We ran PBE on ordered AlTa₀.₅Nb₀.₅N₂O (P1, no. 1) and found that its hole effective mass m_h* harmonically averaged over directions is 2.295 m₀.
When ordered In₀.₅Al₀.₅Sb (P3m1, no. 156) (+1% uniaxial strain parallel to [112̄0]) is calculated with LDA, the hole effective mass m_h* harmonically averaged over directions is 0.095 m₀, the total energy per atom referenced to zero strain is 0.695 meV/atom and the tension-positive uniaxial stress is 0.714 GPa.
We ran PET-OMat-S (machine-learned potential) on CSi₃ (P2₁/m, no. 11) and found that its volume per atom is 15.2 Å^3/atom.
We ran PBEsol on InGaCuO4 (R3m) (+2% uniaxial strain along [0001], other dimensions held) and found that its net magnetic moment μ is 0.14 μB per atom.
We ran PBEsol on cadmium metasilicate (CdSiO₃) (Imm2, no. 44) and found that its hole effective mass m_h* harmonically averaged over directions is 0.789 m₀.
We ran PBE on RuCo3N (C2) and found that its net magnetic moment μ is 0.75 μB per atom.
We ran r²SCAN on a 2D slab of ZrSnS₄ (at the lattice parameters of ZrSnSe₄) and found that its ionization potential (IP) is 7.03 eV.
We ran PBE on Mo3RuCN3 (P3m1) and found that its electronic density of states near the Fermi level (within about 0.2 eV) is 0.636 states/eV per atom.
We ran LAK on AgNi₂Al (F4̄3m, no. 216) and found that its volume per atom is 13.5 Å^3/atom.
When a 2D slab of HfSeTe is calculated with PBE (remark: doubtful), the ionization potential (IP) is 4.93 eV.
We ran PBE on Ga3SbAs2 (P3m1) and found that its volume per atom is 25.9 Å^3/atom.
When ordered Ge₂.₅Si₁.₅C (Cm, no. 8) is calculated with PBE, the electronic density of states near the Fermi level (within about 0.2 eV) is 0.065 states/eV per atom.